First-principles data

## ordered Sr2Si0.5Ge0.5F8 (C2/m)
HSE06 hybrid DFT results
calculated density: 3.875 g/cc
average nearest-neighbor distance: 1.981 Å
lattice parameter a: 11.08 Å
unit-cell edge length b: 7.468 Å
c-axis lattice parameter: 9.367 Å
interaxial angle β in the conventional cell: 123.4 deg

## Hf2MoRu (P4/mmm)
DFT (PBEsol) results
lowest q = 0 optical phonon frequency ν_opt (minus sign if imaginary): 97.39 cm-1

## AlTlFr2F6 (Fm-3m), (110) surface, 12.9-Å-thick slab
HSE06 hybrid DFT results
CBM depth below vacuum: 1.65 eV

## CrRh8 (I4/mmm), (100) surface, 8.0 Å film
rev-vdW-DF2 results
remark: doubtful: it includes the strain energy of another functional's geometry
E_surf: 2.86 J/m^2

## CsKNa2Te2 (P4mm), neutral Cs vacancy, 24-atom cell
mTASK results
remark: doubtful
net μ_spin per cell: 0.993 μ_B

## InSc2LuYN5 (C2)
MACE-MPA-0 (machine-learned potential) results
v_t (polycrystal): 4.284 km/s
elastic Debye temperature θ_D: 603.4 K

## Al5InCaBa4 (P-6m2), Hg-on-Al substitution (4-fold site), sublattice concentration 1/20
BEEF-vdW results
ΔE_sub: 0.30 eV

## Nb9Te16Se2 (Cm), intermediate pair
r2SCAN meta-GGA results
lattice parameter a: 15.12 Å
unit-cell edge length b: 11.02 Å
c-axis lattice parameter: 9.562 Å
minimum Se–Se separation: 3.765 Å

## MnLiCsTe2 (I-4m2)
DFT (PBEsol) results
remark: not the ground state
largest atomic spin magnetic moment: 4.339 μ_B

## Pt2Mo2NbSi6 (Cm)
r2SCAN meta-GGA results
B_0: 193 GPa

## CoIn3Au2Ni10 (Pmmm)
DFT (PBEsol) results
volume per atom: 12.9 A^3/atom

## Cu2Ba2TeSe2 (P-1)
r2SCAN meta-GGA results
volume per atom: 28.7 A^3/atom

## Mo4Zr (I4/m), (100) surface, 3.6-Å-thick slab
HSEsol results
theoretical E_gap: 0.00 eV

## AlRhRuTi (F-43m), (110) surface, 10.6-Å-thick slab
r²SCAN-L results
work function Φ: 4.39 eV

## Au2Pd (R-3m), (11-20) surface, 5.7-Å-thick slab
r2SCAN meta-GGA results
average nearest-neighbor distance: 2.730 Å
slab thickness between the outermost nuclei: 4.130 Å
minimum atomic pair distance r_min: 2.721 Å

## CuGePS (R3m), (11-20) surface, 7.5-Å-thick slab
SOGGA results
CBM depth below vacuum: 4.64 eV